monoclinic ZrO2, N_{O}-Ti_{Zr} associate, charge +2, spin 1/2, on the O site with 3 Zr at a mean 2.09 Å, about C1 symmetry, nucleus: Zr with 7 O at 2.02 to 2.29 Å, 3.07 Å from the atom with the most spin; HSE (remark: not checked against measurements; the sign means little, as η is near 1); C_Q(⁹¹Zr) 28.3 MHz; asymmetry parameter of the electric-field-gradient (EFG) tensor 0.99